Q: What does r2SCAN meta-GGA give for Lu5NiPb3 (No. 193)?
A: The plasma frequency is 2.61 eV, the rms Fermi velocity is 3.03 ×10⁵ m/s, the resistivity times mean free path is 24.3 ×10⁻¹⁶ Ω m², the lowest plasma frequency is 2.11 eV, the highest plasma frequency is 3.40 eV and the resistivity times mean free path along best axis is 16.3 ×10⁻¹⁶ Ω m².

Q: What does r2SCAN meta-GGA give for cubic barium fluoride?
A: The bulk over shear modulus is 2.38, the longitudinal sound speed is 4.41 km/s, the transverse sound speed is 2.29 km/s, the mean sound speed is 2.56 km/s, the Debye temperature is 282 K and the minimum lattice thermal conductivity is 0.68 W/(m K).
In experiments on it, the longitudinal speed of sound is 4.35 km/s (fluorite, polycrystal), the transverse speed of sound is 2.284 km/s (fluorite, 298 K, Hill average, pulse superposition) and the Debye temperature is 282 K (cubic).

Q: What does r2SCAN meta-GGA give for NiRhV2 (No. 123)?
A: The unscreened plasma energy of free electrons is 6.02 eV, the least unscreened plasma energy over polarisations is 5.89 eV, the lowest plasmon is 11.99 eV, the plasmonic quality −ε1/ε2 at 633 nm is 0.22, the sunlight absorbed by an opaque piece is 33 % and the daylight through a 10 nm film is 13 %.

Q: What does r2SCAN meta-GGA give for BiCuS (No. 62)?
A: The electrons per atom (filled shells, S 3p) is 4.8 and the band centre from the Fermi level (filled shells, S 3p) is -4.52 eV.

Q: What does r2SCAN meta-GGA give for AgLa2NiZn (No. 11)?
A: The field gradient Vzz (Ni) is 7.98 ×10²¹ V/m², the field gradient's asymmetry (Ni) is 0.38, the quadrupole coupling size (Ni) is 31.2 MHz, the highest NQR line (Ni) is 16.0 MHz, the field gradient Vzz (Ag) is 9.32 ×10²¹ V/m² and the field gradient's asymmetry (Ag) is 0.18.

Q: What does r²SCAN+rVV10 give for zirconium phosphite (No. 164)?
A: The electron effective mass is 1.20 electron masses.

Task: estimate the r2SCAN meta-GGA result for FSiSr (No. 166).
Answer: mean Bader charge (Sr) 1.55 e, mean Bader charge (Si) -0.67 e and mean Bader charge (F) -0.88 e

Task: estimate the r²SCAN+rVV10 result for C10H8Cl2MnN2 (No. 50).
Answer: field gradient Vzz (N) -7.36 ×10²¹ V/m², field gradient's asymmetry (N) 0.23, quadrupole coupling size (N) 3.64 MHz, highest NQR line (N) 2.94 MHz, field gradient Vzz (Mn) -4.02 ×10²¹ V/m² and field gradient's asymmetry (Mn) 0.11

Q: What does r2SCAN meta-GGA give for Li2MgPd2In2 (R-3m)?
A: The volume is 17.0 Å³ per atom.

Task: estimate the r²SCAN+rVV10 result for lanthanum platinum bismuthide (No. 186).
Answer: states at the Fermi level per eV per atom of its element (La 5d) 0.21, states at the Fermi level per eV per atom of its element (La 4f) 0.019, states at the Fermi level per eV per atom of its element (Pt 5d) 0.036, states at the Fermi level per eV per atom of its element (Bi 6s) 0.004 and states at the Fermi level per eV per atom of its element (Bi 6p) 0.029

Q: What does r2SCAN meta-GGA give for AlC2SeZr4 (No. 187)?
A: The mean Bader charge (Zr) is 1.67 e, the mean Bader charge (Al) is -0.95 e, the mean Bader charge (C) is -2.21 e and the mean Bader charge (Se) is -1.29 e.

Q: What does r2SCAN meta-GGA give for Pt5Rh7 (No. 12)?
A: The absorption of a small sphere in water (400 to 700 nm) is 7.4 μm²/μm³ and the absorption of a small sphere in water (700 to 1350 nm) is 1.5 μm²/μm³.

Task: estimate the r²SCAN+SOC result for C4H10N10O8P2Zn3 (C2/c).
Answer: valence spin splitting 0.00 meV, valence spin splitting coefficient α 0.00 eV Å, conduction spin splitting 0.00 meV and conduction spin splitting coefficient α 0.00 eV Å

Q: What does r2SCAN meta-GGA give for Ga4GeSr2Zn3 (No. 115)?
A: The interband ε2 (3 eV) is 18 and the interband ε2 (5 eV) is 5.5.

Task: estimate the r2SCAN meta-GGA result for Sr2Ir4SnSb3 (P-4m2).
Answer: colour CIELAB (L*) 75, colour CIELAB (a*) 0.00, colour CIELAB (b*) 8 and colour CIELAB (C*) 8

Q: What does r²SCAN+rVV10 give for C18H48GeSi3Sn (No. 146)?
A: The electron effective mass is 0.95 electron masses.